1. ordered Cs0.5Li0.5InBr4 (space group R32): r²SCAN+rVV10 shifted to the HSE06 gap n_∞ 1.84, ε_inf 3.38, RI at 589 nm 1.89, zero-frequency electronic birefringence Δn(0) 0.032, birefringence (λ = 589 nm) 0.039, Abbe number (ν_d) 23
2. Bi3 Cr1 Pd12 (space group P4/mmm): DFT-r2SCAN net magnetization 0.00 μB/atom
3. K3(CO3)2 (space group Pnnm): DFT-r2SCAN volume scaling exponent of the magnetic moment 0.05, bulk modulus B 26.4 GPa
4. Al1 Fe1 Mn2 (space group Imm2): DFT-r2SCAN average Mn Bader charge -0.14 e, average Fe Bader charge -0.67 e, average Al Bader charge 0.94 e